Simulation summary

Task: estimate the GGA-PBEsol result for La2Au3Al4Ge (P-4m2, tetragonal).
Answer: energy of formation -0.75 eV/atom

Task: estimate the r2SCAN meta-GGA result for Zr8NiRuGa2 (P422, tetragonal).
Answer: energy of formation -0.43 eV/atom

Task: estimate the r2SCAN meta-GGA result for ordered SnS0.5Se0.5 (P4/mmm, tetragonal).
Answer: energy of formation -0.39 eV/atom

Task: estimate the r2SCAN+D3(BJ) result for C6H4Br2O2Te (Pc, monoclinic).
Answer: energy of formation -0.11 eV/atom

Task: estimate the GGA-PBEsol result for Li2AgAuAs4 (P1, triclinic).
Answer: energy of formation -0.21 eV/atom

Task: estimate the HSE06 hybrid DFT result for ZrAu2Al (P63/mmc) (remark: doubtful: it includes the strain energy of another functional's geometry).
Answer: energy of formation -0.59 eV/atom

Task: estimate the rVV10 result for C18H4F4N4O4 (P-1, triclinic).
Answer: energy of formation -0.35 eV/atom

Q: What does r2SCAN meta-GGA give for YNiO3 (Pnma, orthorhombic) (remark: doubtful: it includes the strain energy of another functional's geometry)?
A: The energy of formation is -2.56 eV/atom.

Q: What does GGA-PBEsol give for TaWNbC3 (P3m1, trigonal)?
A: The energy of formation is -0.38 eV/atom.

Q: What does BLYP give for TiCo7 (P-6m2) (remark: doubtful: it includes the strain energy of another functional's geometry)?
A: The energy of formation is -0.04 eV/atom.

Q: What does r2SCAN meta-GGA give for Zr3Au (P4/mmm, tetragonal)?
A: The energy of formation is -0.34 eV/atom.

Task: estimate the PET-OMat-S (machine-learned potential) result for Zr2Ti5C3N4 (R3m).
Answer: energy of formation -1.37 eV/atom

As measured, HgS (F-43m) has a formation enthalpy of -53.56 kJ/mol, or -0.2776 eV/atom (black, 298 K).
Q: What does vdW-DF-cx give for β-HgS?
A: The energy of formation is -0.36 eV/atom.

Q: What does DFT-LDA give for Zr3N4 (Pnma) (remark: doubtful: it includes the strain energy of another functional's geometry)?
A: The energy of formation is -2.20 eV/atom.

Task: estimate the r2SCAN meta-GGA result for ordered Mg0.8Zn0.2Se (R-3m, rhombohedral).
Answer: energy of formation -1.27 eV/atom

Task: estimate the optPBE-vdW result for HfCo2P2 (I4/mmm, tetragonal).
Answer: energy of formation -0.79 eV/atom